PBEsol run on trigonal FeCo5Pd2 (P3m1, #156), (11-20) surface plane, thickness t = 3.8 Å finished: work function φ = 4.62 eV